compound	case	theory	remark	result
the reaction AlH(CH3)2* → AlH(CH3)* + CH3* on Al-terminated Al3Ta(110) precovered with 8.6 CH3O per nm²	1.4 nm² cell	harmonic transition-state theory on r2SCAN+rVV10//rev-vdW-DF2	the same calculation in rev-vdW-DF2 missed its lab check on clean surfaces' barriers; the surface itself rearranges; the layer rearranges into a higher form than its reference, and a lower one may exist; an adsorbed state may be short-lived; the layer has a lower arrangement that the search missed; only an estimate, as no saddle converged	log10(kf/s⁻¹) at 200 °C 1.6; log10(kf/s⁻¹) at 300 °C 3.3; log10(kf/s⁻¹) at 400 °C 4.5
decomposition of SiH3Cl* into SiH3* and Cl* over Si-terminated C54 TiSi2(111) with C6H6 preadsorbed at 1.7 × 10¹⁴ cm⁻²	surface cell area 1.82 nm²	harmonic transition-state theory on rev-vdW-DF2	this method missed its lab check on clean surfaces' barriers; a pose with a barely broken bond is lower; an adsorbed state may be short-lived; only an estimate, as no saddle converged	log10(kf/s⁻¹) at 200 °C 10.8; log10(kf/s⁻¹) at 300 °C 11.0; log10(kf/s⁻¹) at 400 °C 11.2
reaction Al(iPr-amd)(CH3)2* → Al(iPr-amd)(CH3)* + CH3* on Al/Cu-terminated θ-CuAl2(101)	iPr-amd: N,N'-diisopropylacetamidinate	harmonic transition-state theory on RPBE//rev-vdW-DF2	an earlier saddle may be higher; no saddle was found on the path; the reactant is unbound in this method, so this means little	log10(kf/s⁻¹) at 200 °C 11.6; log10(kf/s⁻¹) at 300 °C 11.9; log10(kf/s⁻¹) at 400 °C 12.2
the reaction TaCp(CO)2* → Ta(CO)2* + (Cp)* on N-terminated ε-TaN(10-11)	-	harmonic transition-state theory on RPBE//rev-vdW-DF2	a pose with a barely broken bond is lower; a much lower path may exist	log10(kf/s⁻¹) at 200 °C 0.0; log10(kf/s⁻¹) at 300 °C 2.3; log10(kf/s⁻¹) at 400 °C 3.9
the reaction O2* → 2 O* on Hf/N-terminated HfN(100)	-	harmonic transition-state theory on RPBE//rev-vdW-DF2	no saddle was found on the path	log10(kf/s⁻¹) at 200 °C 13.0; log10(kf/s⁻¹) at 300 °C 13.1; log10(kf/s⁻¹) at 400 °C 13.1; log₁₀(k_−1/s⁻¹), reverse step, per site with θ = 1 for each reacting adsorbate, T = 300 °C -17.8; common logarithm of the reaction probability per molecule striking the surface from the gas at 300 °C 0.0
surface step SiH4* + F* → SiH3* + HF* on Si-terminated tetragonal MoSi2(112) with 16.9 F per nm² already adsorbed	surface cell area 1.24 nm²	harmonic transition-state theory on r2SCAN+rVV10//rev-vdW-DF2	the same calculation in rev-vdW-DF2 missed its lab check on clean surfaces' barriers; the surface itself rearranges; the layer has a lower arrangement that the search missed; the layer rearranges into a lower form than its reference; may include a further rebuilding of the surface; the barrier may be too low, as DFT didn't follow the whole path	log10(kf/s⁻¹) at 200 °C, per site at unit coverages -16.8; log10(kf/s⁻¹) at 300 °C, per site at unit coverages -11.6; log10(kf/s⁻¹) at 400 °C, per site at unit coverages -8.0
CHCCCHCHO(a) → CHCCCHCO(a) + H(a) on the Rh(100) facet	-	harmonic transition-state theory on r2SCAN+rVV10//rev-vdW-DF2	the same calculation in rev-vdW-DF2 missed its lab check on barriers	log10(kf/s⁻¹) at 200 °C 10.7; log10(kf/s⁻¹) at 300 °C 11.1; log10(kf/s⁻¹) at 400 °C 11.4; log₁₀(k_−1/s⁻¹), reverse step, per site with θ = 1 for each reacting adsorbate, T = 300 °C 5.1
reaction Ir(C2H4)(Cp)* → Ir(Cp)* + C2H4* on Ir(100)	-	harmonic transition-state theory on RPBE//rev-vdW-DF2	an adsorbate's ring lies on the surface, and has nearly left its metal; close to its periodic image, so may depend on the cell's size	log10(kf/s⁻¹) at 200 °C -1.2; log10(kf/s⁻¹) at 300 °C 1.2; log10(kf/s⁻¹) at 400 °C 2.8
loss of one H atom from adsorbed CH2CNH to the Al/Ru-terminated RuAl(110) surface, leaving CH2CN* and H*	-	harmonic transition-state theory on optB88-vdW//rev-vdW-DF2	the same calculation in rev-vdW-DF2 missed its lab check on barriers	log10(kf/s⁻¹) at 200 °C 0.9; log10(kf/s⁻¹) at 300 °C 3.1; log10(kf/s⁻¹) at 400 °C 4.7; log₁₀(k_−1/s⁻¹), reverse step, per site with θ = 1 for each reacting adsorbate, T = 300 °C 1.8; common logarithm of the reaction probability per molecule striking the surface from the gas at 300 °C 0.0
ZrI2* + H* → ZrI* + HI* step on Al-terminated ZrAl3(110) with the D0₂₃ structure	-	harmonic transition-state theory on RPBE//rev-vdW-DF2	the path's real top is probably higher; only an estimate, as no saddle converged	log10(kf/s⁻¹) at 200 °C, per site at unit coverages -5.5; log10(kf/s⁻¹) at 300 °C, per site at unit coverages -2.1; log10(kf/s⁻¹) at 400 °C, per site at unit coverages 0.2; log₁₀(k_−1/s⁻¹), reverse step, per site with θ = 1 for each reacting adsorbate, T = 300 °C 12.7
the reaction WOCl4* + H* → WOCl3* + HCl* on Si-terminated tetragonal WSi2(112) precovered with 7.2 H per nm²	1.24 nm² cell	harmonic transition-state theory on RPBE//rev-vdW-DF2	the layer rearranges into a higher form than its reference, and a lower one may exist; the barrier may be too high, as the path starts above the reactants' lowest state; the barrier may be too low, as DFT didn't follow the whole path; DFT didn't follow the whole path; may be too fast, as any rise to the separated fragments isn't counted; further bonds break past the saddle	log10(kf/s⁻¹) at 200 °C, per site at unit coverages -7.8; log10(kf/s⁻¹) at 300 °C, per site at unit coverages -4.1; log10(kf/s⁻¹) at 400 °C, per site at unit coverages -1.5
the reaction CO2* → CO* + O* on Si-terminated ZrSi2(021) (axes c < a < b)	-	harmonic transition-state theory on rev-vdW-DF2	this method missed its lab check on barriers	log10(kf/s⁻¹) at 200 °C 9.7; log10(kf/s⁻¹) at 300 °C 10.3; log10(kf/s⁻¹) at 400 °C 10.8; log₁₀(k_−1/s⁻¹), reverse step, per site with θ = 1 for each reacting adsorbate, T = 300 °C -0.6; common logarithm of the reaction probability per molecule striking the surface from the gas at 300 °C -0.1
H2O* + I* → HI* + OH* on the Si-terminated HfSi(210) surface (b < c < a)	-	harmonic transition-state theory on rev-vdW-DF2	this method missed its lab check on barriers; a lower minimum lies just before the saddle	log10(kf/s⁻¹) at 200 °C, per site at unit coverages 3.9; log10(kf/s⁻¹) at 300 °C, per site at unit coverages 5.4; log10(kf/s⁻¹) at 400 °C, per site at unit coverages 6.5
reaction Ru(EtCp)(dmpd)* → Ru(dmpd)* + (EtCp)* on Ru(10-15) precovered with 5.9 O per nm²	1.69 nm² cell, dmpd: 2,4-dimethylpentadienyl	harmonic transition-state theory on optB88-vdW//rev-vdW-DF2	the same calculation in rev-vdW-DF2 missed its lab check on clean surfaces' barriers; the layer rearranges into a higher form than its reference, and a lower one may exist; the barrier may be far too high, as the path may not begin at the reactant's lowest pose; the search may have missed a lower arrangement of the layer; may be too fast, as any rise to the separated fragments isn't counted	log10(kf/s⁻¹) at 200 °C -10.4; log10(kf/s⁻¹) at 300 °C -6.1; log10(kf/s⁻¹) at 400 °C -3.2
the reaction N2H4* → NH2NH* + H* on Mo(110) precovered with 1.7 C6H6 per nm²	1.75 nm² cell	harmonic transition-state theory on RPBE//rev-vdW-DF2	-	log10(kf/s⁻¹) at 200 °C 7.9; log10(kf/s⁻¹) at 300 °C 8.7; log10(kf/s⁻¹) at 400 °C 9.3; log₁₀(k_−1/s⁻¹), reverse step, per site with θ = 1 for each reacting adsorbate, T = 300 °C -1.6
the reaction Ni(CH2CHCH2)(Cp)* → Ni(cyclo[CCHCHCHCH])(CH2CHCH2)* + H* on Ni/Si-terminated NiSi(111) precovered with 2.6 Si per nm²	1.16 nm² cell	harmonic transition-state theory on r2SCAN+rVV10//rev-vdW-DF2	the same calculation in rev-vdW-DF2 missed its lab check on clean surfaces' barriers; may be too fast, as any rise to the separated fragments isn't counted	log10(kf/s⁻¹) at 200 °C -0.6; log10(kf/s⁻¹) at 300 °C 1.8; log10(kf/s⁻¹) at 400 °C 3.5; common logarithm of the reaction probability per molecule striking the surface from the gas at 300 °C -0.1
dissociation of adsorbed MoF6 into adsorbed MoF5 and F on the I-covered, Si-terminated Mo3Si(110) surface (5.2 I nm⁻²)	surface cell area 1.35 nm²	harmonic transition-state theory on RPBE//rev-vdW-DF2	may be too fast, as any rise to the separated fragments isn't counted	log10(kf/s⁻¹) at 200 °C 10.2; log10(kf/s⁻¹) at 300 °C 10.6; log10(kf/s⁻¹) at 400 °C 10.9
the reaction Si2Cl6* → SiCl2SiCl3* + Cl* on Si-terminated NiSi2(111) precovered with 15.6 Ni per nm²	1.15 nm² cell	harmonic transition-state theory on RPBE//rev-vdW-DF2	the saddle is mainly another motion than the bond's breaking; may be too fast, as any rise to the separated fragments isn't counted; the reactant is unbound in this method, so this means little	log10(kf/s⁻¹) at 200 °C 8.1; log10(kf/s⁻¹) at 300 °C 8.8; log10(kf/s⁻¹) at 400 °C 9.3
reaction CH* → C* + H* on Sc/Si-terminated ScSi(010) (axes c < a < b)	-	harmonic transition-state theory on RPBE//rev-vdW-DF2	-	log10(kf/s⁻¹) at 200 °C 0.3; log10(kf/s⁻¹) at 300 °C 2.5; log10(kf/s⁻¹) at 400 °C 4.1; log₁₀(k_−1/s⁻¹), reverse step, per site with θ = 1 for each reacting adsorbate, T = 300 °C 8.3
reaction Al(C2H5)2(dmap)* → Al(C2H5)(dmap)* + C2H5* on Al-terminated Ni2Al3(10-11)	dmap: 1-dimethylamino-2-propoxide	harmonic transition-state theory on optB88-vdW//rev-vdW-DF2	the same calculation in rev-vdW-DF2 missed its lab check on barriers; no saddle was found on the path	log10(kf/s⁻¹) at 200 °C 8.4; log10(kf/s⁻¹) at 300 °C 9.3; log10(kf/s⁻¹) at 400 °C 9.9; log₁₀(k_−1/s⁻¹), reverse step, per site with θ = 1 for each reacting adsorbate, T = 300 °C 3.5; common logarithm of the reaction probability per molecule striking the surface from the gas at 300 °C 0.0
H2* → 2 H* on aluminum/cobalt-terminated CoAl(110) precovered with 7.7 chlorine atoms per square nanometre	surface cell area 0.91 nm²	harmonic transition-state theory on optB88-vdW//rev-vdW-DF2	the same calculation in rev-vdW-DF2 missed its lab check on clean surfaces' barriers; it may split as it lands; the program warned about an electronic state	log10(kf/s⁻¹) at 200 °C -3.3; log10(kf/s⁻¹) at 300 °C -1.1; log10(kf/s⁻¹) at 400 °C 0.5
reaction Ru(Me-amd)2(CO)2* → Ru(Me-amd)(CO)2* + Me-amd* on Ru/Si-terminated CsCl-type RuSi(110)	Me-amd: N,N'-dimethylacetamidinate	harmonic transition-state theory on rev-vdW-DF2	this method missed its lab check on barriers; the path may rise further; only an estimate, as no saddle converged	log10(kf/s⁻¹) at 200 °C 8.1; log10(kf/s⁻¹) at 300 °C 8.8; log10(kf/s⁻¹) at 400 °C 9.3; log₁₀(k_−1/s⁻¹), reverse step, per site with θ = 1 for each reacting adsorbate, T = 300 °C -13.1; common logarithm of the reaction probability per molecule striking the surface from the gas at 300 °C -2.5
OC(O)CHC(O)O(a) → OC(O)CC(O)O(a) + H(a) on the Pt(111) facet	-	harmonic transition-state theory on rev-vdW-DF2	this method missed its lab check on barriers	log10(kf/s⁻¹) at 200 °C 6.5; log10(kf/s⁻¹) at 300 °C 7.8; log10(kf/s⁻¹) at 400 °C 8.7; log₁₀(k_−1/s⁻¹), reverse step, per site with θ = 1 for each reacting adsorbate, T = 300 °C 6.8
NiCl2(a) → NiCl(a) + Cl(a) on the Ni(111) facet	-	harmonic transition-state theory on RPBE//rev-vdW-DF2	-	log10(kf/s⁻¹) at 200 °C 9.4; log10(kf/s⁻¹) at 300 °C 10.0; log10(kf/s⁻¹) at 400 °C 10.4; log₁₀(k_−1/s⁻¹), reverse step, per site with θ = 1 for each reacting adsorbate, T = 300 °C 11.2; common logarithm of the reaction probability per molecule striking the surface from the gas at 300 °C 0.0